Simulation summary

1. intermetallic Nb5Ru3 (P4/mmm), neutral missing Nb atom (site 3 of 3), 32-atom cell, Ru-rich: PET-OMAD-S (machine-learned potential) energy of formation 1.82 eV
2. intermetallic TaNb14Rh (P4/mmm), neutral missing Nb atom (site 3 of 5), 32-atom cell, from the pure elements: PET-OMAD-S (machine-learned potential) energy of formation 2.78 eV
3. La3ScPd12 (P4/mmm), neutral Pd vacancy (site 5 of 5), 32-atom cell, from the pure elements: DFT (PBEsol) energy of formation 1.52 eV
4. intermetallic BaSr2Ca4 (P3m1), neutral Sr-on-Ba antisite defect, 28-atom cell, from the pure elements: DFT (PBEsol) energy of formation -0.04 eV
5. Co3Sn7 (Im-3m), neutral Co vacancy, 40-atom cell, Co-rich: HSE06 hybrid DFT (remark: doubtful: it includes the strain energy of another functional's geometry) energy of formation 0.85 eV
6. Ba4As2ClI (P2/m), neutral Cl-on-As antisite defect (site 1 of 2), 32-atom cell, from the pure elements: r2SCAN+rVV10 energy of formation -0.92 eV
7. tantalum molybdenum chromium carbide (Ta2Mo3CrC6) (P3m1), neutral missing Ta atom (site 1 of 2), 48-atom cell, from the pure elements: r2SCAN-L (remark: doubtful: it includes the strain energy of another functional's geometry) energy of formation 4.02 eV
8. intermetallic TiPdZn2 (F-43m), neutral missing Zn atom (next to 4 Pd and 4 Zn), 32-atom cell, from the pure elements: HSE06 hybrid DFT (remark: doubtful: it includes the strain energy of another functional's geometry) energy of formation 2.30 eV
9. hafnium vanadium phosphide (HfV6P4) (P-6m2), neutral vanadium-on-P antisite defect (9-fold site), 33-atom cell, from the pure elements: HSE06 hybrid DFT (remark: doubtful: it includes the strain energy of another functional's geometry) energy of formation 4.55 eV
10. Zn4SSeTe2 (R3m), neutral missing Te atom (site 2 of 2), 32-atom cell, from the pure elements: r2SCAN+SOC (remark: doubtful: it includes the strain energy of another functional's geometry) energy of formation 3.45 eV
11. LaIr2Ga2 (I4/mmm), neutral Ga vacancy, 25-atom cell, from the pure elements: MACE-MPA-0 (machine-learned potential) energy of formation 2.46 eV
12. titanium nitride (Ti4N) (Pm-3m), neutral interstitial Ti, 35-atom cell, N-rich: HSE06 hybrid DFT (remark: doubtful: it includes the strain energy of another functional's geometry) energy of formation 4.98 eV
13. intermetallic La3Ir7Cu2 (C2/m), neutral missing Ir atom (7-fold site), 36-atom cell, from the pure elements: HSE06 hybrid DFT (remark: doubtful: it includes the strain energy of another functional's geometry) energy of formation 1.65 eV
14. magnesium rhodium germanide (MgRh4Ge6) (I-42m), neutral N interstitial defect, 33-atom cell, from the pure elements: PET-OMat-S (machine-learned potential) energy of formation 1.12 eV
15. intermetallic AgCu2 (I4/mmm), neutral Ag-on-Cu antisite defect, 27-atom cell, Cu-rich: r2SCAN+D4 energy of formation -0.13 eV
16. YNi2Al3 (P6/mmm), neutral Al vacancy (site 1 of 2), 36-atom cell, from the pure elements: PET-OMAD-S (machine-learned potential) energy of formation 2.63 eV
17. intermetallic La2AuGa7 (P-4m2), neutral He interstitial defect, 30-atom cell, from the pure elements: r2SCAN+D4 (remark: doubtful: it includes the strain energy of another functional's geometry) energy of formation 1.93 eV
18. intermetallic Mo3Cr (Pm-3n), neutral missing Mo atom, 32-atom cell, Mo-rich: r2SCAN-L (remark: doubtful: it includes the strain energy of another functional's geometry) energy of formation 3.18 eV
19. indium gallium phosphide (InGa2P3) (P2), neutral missing Ga atom (site 2 of 3), 24-atom cell, from the pure elements: r2SCAN meta-GGA energy of formation 4.56 eV
20. intermetallic MgAg5Ga6 (C2/m), neutral Mg-on-Ga antisite defect (site 2 of 2), 36-atom cell, from the pure elements: r2SCAN+SOC (remark: doubtful: it includes the strain energy of another functional's geometry) energy of formation -0.40 eV
21. La3InSn3 (P-1), neutral La vacancy (8-fold site), 28-atom cell, from the pure elements: DFT-LDA (remark: doubtful: it includes the strain energy of another functional's geometry) energy of formation 3.13 eV
22. BeH2 (I-42d), neutral H vacancy, 48-atom cell, Be-rich: rev-vdW-DF2 (remark: doubtful: it includes the strain energy of another functional's geometry) energy of formation 1.65 eV
23. intermetallic CaIrSn3 (I4mm), neutral Ir-on-Ca antisite defect, 25-atom cell, from the pure elements: PET-MAD-S 1.6 (machine-learned potential) energy of formation 3.26 eV
24. thallium lead hafnium selenide (Tl2PbHfSe4) (C2/c), neutral missing Pb atom, 32-atom cell, from the pure elements: PET-OMAD-S (machine-learned potential) energy of formation 1.97 eV